compound, space group, case, theory, remark, result
Pd5Zn, Cmmm, -, r2SCAN+SOC, -, electronic density of states near the Fermi level (within about 0.2 eV) 0.996 states/eV per atom
Ir4PdPt3, #139, lattice fixed to that of Co4PdPt3, DFT (r2SCAN), -, electronic density of states near the Fermi level (within about 0.2 eV) 1.107 states/eV per atom
MgZrAuZn, #216, lattice fixed to that of MgZrAuAg, hybrid DFT (HSE06), -, electronic density of states near the Fermi level (within about 0.2 eV) 0.362 states/eV per atom; mean magnitude of the group velocity on the Fermi surface 6.567 10⁵ m/s
rock-salt ScSe, #225, -, MGGAC, -, electronic density of states near the Fermi level (within about 0.2 eV) 0.582 states/eV per atom; mean magnitude of the group velocity on the Fermi surface 6.900 10⁵ m/s
Pt3Se2, R32, -, hybrid DFT (HSE06), -, electronic density of states near the Fermi level (within about 0.2 eV) 0.346 states/eV per atom
ZnHfPtPd, F-43m, on the lattice of MgHfPtPd, hybrid DFT (HSE06), -, electronic density of states near the Fermi level (within about 0.2 eV) 0.429 states/eV per atom; mean magnitude of the group velocity on the Fermi surface 7.153 10⁵ m/s
Zr2InZn6, #191, -, hybrid DFT (HSE06), -, electronic density of states near the Fermi level (within about 0.2 eV) 0.313 states/eV per atom
infinite-layer SrCuO2, -, "biaxial ε_∥ = -1.6%, (001) plane", DFT (r2SCAN), -, electronic density of states near the Fermi level (within about 0.2 eV) 0.164 states/eV per atom; mean magnitude of the group velocity on the Fermi surface 7.176 10⁵ m/s; strain energy 8.104 meV/atom; direction-averaged in-plane stress σ_ip (positive for tension) -6.361 GPa
ZrNbSe4, #10, -, rVV10, -, electronic density of states near the Fermi level (within about 0.2 eV) 0.482 states/eV per atom; Hill shear modulus 25.83 GPa; Young's modulus (Voigt–Reuss–Hill average) 63.70 GPa; Poisson's ratio (Hill) 0.233
SrMg2In2, #139, -, AM05, -, electronic density of states near the Fermi level (within about 0.2 eV) 0.445 states/eV per atom
Ti2AlN, P63/mmc, +0.5% biaxial strain in the (0001) plane, r2SCAN+D3(BJ), -, electronic density of states near the Fermi level (within about 0.2 eV) 0.446 states/eV per atom; strain energy 0.702 meV/atom; direction-averaged in-plane stress σ_ip (positive for tension) 1.784 GPa
Nb2WB6, R-3m, -, HISS, -, electronic density of states near the Fermi level (within about 0.2 eV) 0.312 states/eV per atom
SrCu3Ag2, #191, -, DFT (r2SCAN), doubtful, electronic density of states near the Fermi level (within about 0.2 eV) 0.418 states/eV per atom
Ba2CaScSb2, P-4m2, -, DFT-PBEsol, -, electronic density of states near the Fermi level (within about 0.2 eV) 1.571 states/eV per atom; Hill shear modulus 8.80 GPa; Young's modulus (Voigt–Reuss–Hill average) 24.22 GPa; C11 51.98 GPa; C12 27.05 GPa; C13 21.53 GPa
MgNbGa2, #123, -, DFT-PBEsol, -, electronic density of states near the Fermi level (within about 0.2 eV) 0.541 states/eV per atom; mean magnitude of the group velocity on the Fermi surface 5.214 10⁵ m/s; Hill shear modulus 55.73 GPa; Young's modulus (Voigt–Reuss–Hill average) 142.8 GPa; C11 151.6 GPa; C12 76.21 GPa
Ti4Rh, #166, -, r2SCAN+SOC, -, electronic density of states near the Fermi level (within about 0.2 eV) 0.978 states/eV per atom